formula	space group	method	mean In Bader volume [Å^3]	mean H Bader volume [Å^3]	mean P Bader volume [Å^3]	mean O Bader volume [Å^3]
In<sub>2</sub>(HPO<sub>3</sub>)<sub>3</sub>	#176	r2SCAN meta-GGA	11.6	11.3	3.7	17.1